Computed values

| Compound | Symmetry | Functional | Volume [Å³/atom] |
|---|---|---|---|
| Ca(HF₂)₂ | Fddd | PBE | 11.1 |
| Zr₃Nb₂Si₃C | P6₃/mcm | PBE | 16.1 |
| YMgPd | P6̄2m | PBE | 21.9 |
| Mn₂VOF₅ | P1 | r2SCAN+U | 12.4 |
| Na₆CaSeS₃ | P6₃mc | r2SCAN | 24.7 |
| Lu₄B₂O₉ | P1 | PBE | 12.3 |
| AgScTe₂ | R3̄m | r2SCAN+rVV10 | 26.4 |
| FeGaN₂ | I4̄2d | r2SCAN+rVV10 | 11.2 |